DFT results

Ru4PdSi5 (P4/mmm) | WC (remark: doubtful: it includes the strain energy of another functional's geometry) | formation enthalpy -0.6 eV/atom
BaCuSbTe₃ (P2₁/m) | WC (remark: doubtful: it includes the strain energy of another functional's geometry) | formation enthalpy -0.6 eV/atom
Rh₂AgSi (P4/mmm) | SCAN+rVV10 (remark: doubtful: it includes the strain energy of another functional's geometry) | formation enthalpy -0.5 eV/atom
orthorhombic YInO₃ | vdW-DF-cx (remark: doubtful: it includes the strain energy of another functional's geometry) | formation enthalpy -2.7 eV/atom
ordered Sr₀.₅Ca₀.₅PdP (Pmm2) | WC (remark: doubtful: it includes the strain energy of another functional's geometry) | formation enthalpy -1.1 eV/atom
CdHgZn2S3Se (Cm) | vdW-DF-cx | formation enthalpy -0.6 eV/atom
SrScCuSeTe₂ (Cmcm) | r2SCAN-L (remark: doubtful: it includes the strain energy of another functional's geometry) | formation enthalpy -1.4 eV/atom
BeCdHgS₃ (P3m1) | vdW-DF3-opt1 (remark: doubtful: it includes the strain energy of another functional's geometry) | formation enthalpy -0.6 eV/atom
Pd₂AuSn₄ (C2/m) | SG4 (remark: doubtful: it includes the strain energy of another functional's geometry) | formation enthalpy -0.4 eV/atom
ordered Fe₃Al₀.₅In₁.₅Si₃ (P1) | GGA-PBEsol | formation enthalpy -0.3 eV/atom
YbAgIn2 (Cmcm) | AM05 (remark: doubtful: it includes the strain energy of another functional's geometry) | formation enthalpy -0.4 eV/atom
Rb₂GeClBr₃ (Immm) | HSE | formation enthalpy -1.4 eV/atom